* ScMnPd₄ (F4̄3m, No. 216): r²SCAN+rVV10 net spin moment 0.83 Bohr magnetons per atom
* Fe₇Pd₂ (P3̄m1, No. 164): PBEsol+SOC net spin moment 2.17 Bohr magnetons per atom
* GdCu2 (Imma): HSEsol net spin moment 2.48 Bohr magnetons per atom
* CdCr₂VO₆ (R3, No. 146), R3 order with 100% unlike pairs: r2SCAN meta-GGA net spin moment 0.70 Bohr magnetons per atom
* Y₂Mo₂O₇ pyrochlore, +0.8% uniaxial strain along [001]: DFT (PBEsol) net spin moment 0.36 Bohr magnetons per atom
* Fe₃Ir₁₃ (Amm2, No. 38): HSE06 hybrid DFT net spin moment 0.72 Bohr magnetons per atom
* MnFeIr₂Co₂Pb₂ (P4̄m2, No. 115): DFT (PBEsol) net spin moment 1.33 Bohr magnetons per atom
* molysite (iron trichloride): rev-vdW-DF2 (remark: not the ground state) net spin moment 1.25 Bohr magnetons per atom
* Mn₃Ga (P6₃/mmc, No. 194): rSCAN (remark: not the ground state) net spin moment 1.48 Bohr magnetons per atom; vs experimental value: Mn3Ga (tetragonal D0_22, I4/mmm): saturation moment per atom = 0.25 μB (approximate value)
* CrGaSe₃ (P2₁/m, No. 11), spins ferromagnetic: r²SCAN+rVV10 net spin moment 0.60 Bohr magnetons per atom
* CoFe7 (Fm-3m): HISS net spin moment 2.91 Bohr magnetons per atom
* Fe₄CoGa₅ (P4/mmm, No. 123): v2-sregTM net spin moment 0.23 Bohr magnetons per atom
* Heusler InMnAu₂, on the lattice of MgMnAu2: DFT-LDA net spin moment 0.92 Bohr magnetons per atom
* La₃MnFeSb₃O₁₄ (R3̄m, No. 166): r2SCAN meta-GGA net spin moment 0.41 Bohr magnetons per atom
* Cr₂TiW₂N₅ (P3m1, No. 156): OFR2 net spin moment 0.22 Bohr magnetons per atom
* MnAl (Pm-3m): TM net spin moment 0.95 Bohr magnetons per atom
* Fe₂PtPdNi₂ (P4/mmm, No. 123): r²SCAN+SOC net spin moment 1.37 Bohr magnetons per atom
* SnMn₃STe₃ (P3m1, No. 156): WC net spin moment 1.87 Bohr magnetons per atom
* Y₂CoPt (P4/mmm, No. 123), on the lattice of Y2CoNi: LDA (VWN) net spin moment 0.07 Bohr magnetons per atom
* NbCoNiAl (F-43m): WC (remark: doubtful) net spin moment 0.16 Bohr magnetons per atom
* MnMoP₂ (P6₃/mmc, No. 194): DFT (PBEsol) net spin moment 0.36 Bohr magnetons per atom
* SrFeSn₂Ge (I4mm, No. 107): r²SCAN+rVV10 net spin moment 0.35 Bohr magnetons per atom
* IrNi₅ (P6̄2m, No. 189), +1.5% biaxial strain in the (0001) plane, other dimensions held: HSE06 hybrid DFT net spin moment 0.80 Bohr magnetons per atom
* Pt₄CoCu₅ (C2/m, No. 12): DFT (PBEsol) net spin moment 0.26 Bohr magnetons per atom
* Rh₄Pt₆Ni₂CuAu₃ (P1, No. 1): r2SCAN meta-GGA (remark: doubtful) net spin moment 0.49 Bohr magnetons per atom
* H₄MnSb₃NS₆ (R3, No. 146): HISS net spin moment 0.33 Bohr magnetons per atom
* Ir₂Co₄PtGeSi₄ (I4mm, No. 107): r2SCAN meta-GGA net spin moment 0.27 Bohr magnetons per atom
* RuFe2ZnC (P4/mmm), at 10 GPa: r2SCAN meta-GGA net spin moment 0.86 Bohr magnetons per atom
* CoNi4 (I4/mmm): DFT (PBEsol) net spin moment 0.80 Bohr magnetons per atom
* manganese tetraboride (Pnnm, No. 58), +1% biaxial strain in the (100) plane: MS0 net spin moment 0.13 Bohr magnetons per atom
* V3Te4 (C2/m), +3% shear strain between [100] and [010]: r2SCAN meta-GGA net spin moment 0.96 Bohr magnetons per atom
* Hf₂SnV₂Se₁₀ (P3̄m1, No. 164): rVV10 net spin moment 0.15 Bohr magnetons per atom